Simulation summary

## Ir in Fm-3m, Ir-site Al impurity at the 60° dislocation (b = 1/2⟨110⟩), b = 1/2⟨110⟩, ξ ∥ ⟨110⟩, (111) glide plane, defect repeated periodically every 8.1 Å along the line
RPBE on PBEsol geometries results
remark: the same calculation in r2SCAN missed its lab check in other metals
binding energy to the dislocation (positive if they attract): 0.40 eV

## Ir(acac)(CO)2 adsorbed on Al/Ir-terminated IrAl(110), acac: acetylacetonate
RPBE//rev-vdW-DF2 results
remark: the same calculation in rev-vdW-DF2 missed its lab check
adsorption energy (negative if bound): -0.92 eV
formation energy (against Ir(s), CH4(g), H2O(g) and H2(g)): 9.46 eV

## ML PtSe2/ML Ga2Se3 vdW heterostructure (Ga2Se3 in the polar α-In2Se3 phase), 1×1 overlayer on a 1×1 polar substrate strained to fit, tetrahedral side up, substrate P↑ (toward PtSe2)
rev-vdW-DF2 results
remark: not checked against measurements
conduction band edge of PtSe2 relative to the vacuum below the polar layer: -5.414 eV

## gas-phase reaction AlCl(NMe2)2 → Al(NMe2)2 + Cl
a collision-limit estimate on CCSD(T)//PBE0-D3(BJ) results
remark: not checked against measurements
log10 of an upper bound on the high-pressure rate constant in s⁻¹ (200 °C): -38.7
log10 of an upper bound on the high-pressure rate constant in s⁻¹ (300 °C): -28.9
log10 of an upper bound on the high-pressure rate constant in s⁻¹ (400 °C): -22.1